Computed values

crystal	symmetry	system	functional	remark	result
Hf6Zn6N	Fd-3m	(111) surface	DFT-r2SCAN	on the second side of (111), next to Hf and Zn	DFT-r2SCAN energy of side-by-side H2 dissociation products -1.71 eV
Ac5InAs4	Cmcm	-	DFT-HSE06	-	calculated bandgap energy 0.00 eV
copper dinitrate	P2_1/c	scheme: MBD-FI, parts: layers	HSE06+TS (on r2SCAN+U+rVV10's structures)	-	E_exf (HSE06+TS) 14.2 meV/Å^2
TaCo2Zn	Fm-3m	-	DFT-r2SCAN	-	cell volume per atom 12.9 Å^3/atom
MgZn4O5	Pna2_1	-	DFT-HSE06	-	cell volume per atom 11.9 Å^3/atom
Ga3AlO6	R-3	-	DFT-HSE06	-	formation energy -2.23 eV per atom
BiCu2SbS4	P21/c	-	r2SCAN+rVV10	-	K_0 60 GPa
InAlP2	Pmc2_1	-	DFT-r2SCAN	-	shear modulus μ 41 GPa; elastic modulus 105 GPa
MgPtCl4	Cmmm	-	DFT-HSE06	-	calculated bandgap energy 2.76 eV
Lu2MoO6	P321	-	r2SCAN+U	-	net magnetization 0.00 μB per atom
Hf7TiO16	P1	-	DFT-HSE06	-	calculated bandgap energy 4.75 eV
Al2AsP	I-42d	-	r2SCAN+rVV10	-	net magnetization 0.00 μB per atom